First-principles data

A nanosheet of ordered Sn₀.₅Si₀.₂₅Ge₀.₂₅S₂ was studied in HSE06@PBE, where its calculated band gap equals 1.50 eV.